First-principles data

| compound | system | method | remark | quadrupole coupling C_Q of ¹⁷O [MHz] |
|---|---|---|---|---|
| a-InGaZnO4 model prepared by cooling at 3 K/ps | O atom (bonded to 1 In, 2 Ga and 1 Zn at 1.87 to 2.28 Å), defect-free, melt-quenched sample 8 | LAK on r2SCAN geometries | such values missed their lab check; a learned potential made the glass | 4.40 |